r²SCAN predicts that a substitutional arsenic impurity at the phosphorus site (As_P) in SrPdP in P63/mmc (1 out of 8) has a unit-cell parameter a of 4.149 Å, a c-axis length of 8.958 Å, a ⟨d_NN⟩ (dopant site, 3-fold coordination) of 2.482 Å and a volume change per atom of 0.969 %.
PET-OMat-S (machine-learned potential) gives a neutral gallium-on-sulfur antisite defect (Ga_S) (site 1 of 2) in Y4GaAsS2 in P2/m (32-atom cell, chemical potentials of the pure elements) a defect formation enthalpy ΔH_f of 3.5 eV.
DFT-LDA gives a substitutional titanium impurity at the scandium site (Ti_Sc) in ScZrCoGe2 in C2/m (doped with 16.7% titanium) a density of states within about 0.4 eV of the Fermi energy of 0.647 states/eV per atom.
GGA-PBEsol gives a neutral indium-on-palladium antisite defect (In_Pd) (next to 6 Au, 2 In and 4 Pd) in Pd6Au5In in Immm (36-atom cell, chemical potentials of the pure elements) a defect formation enthalpy ΔH_f of -0.5 eV.